{"formula": "gas-phase reaction ScCl3(SMe2) → ScCl3 + Me2S", "xc": "PBE0-D3(BJ)", "d(Sc-S) to the leaving ligand in the reactant [Å]": 2.612, "total Mayer-Wiberg bond order to the leaving ligand": 0.47, "relaxed stretching force constant of the bond being broken [N/m]": 81, "sum of Bader atomic charges over the leaving ligand in the reactant [e]": 0.12, "vertical electronic dissociation energy (unrelaxed fragments) [kJ mol⁻¹]": 145}
{"formula": "amorphous InGaZnO4 of low density (5.24 g/cm³)", "case": "O atom (bonded to 2 Ga and 2 Zn at 1.88 to 2.08 Å), defect-free, quenched sample 8", "xc": "r2SCAN with semicore states", "remark": "such values missed their lab check; a learned potential made the glass", "NQCC C_Q for ¹⁷O [MHz]": -2.90}
{"formula": "gaseous TaF3", "xc": "PBE0-D3(BJ)", "energy of the triplet above the singlet [kJ mol⁻¹]": 36.5}
{"formula": "surface reaction Pt(CH2)(CH3)_ads → Pt(CH3)_ads + CH2_ads over Pt(111)", "xc": "harmonic transition-state theory on rev-vdW-DF2", "remark": "this method missed its lab check on barriers", "log10 kf(200 °C) in s⁻¹": 5.1, "log10 kf(300 °C) in s⁻¹": 6.5, "log10 kf(400 °C) in s⁻¹": 7.4, "log10 of the reverse rate coefficient in s⁻¹ per surface site at 300 °C, for unit coverages of the reacting species": 9.6}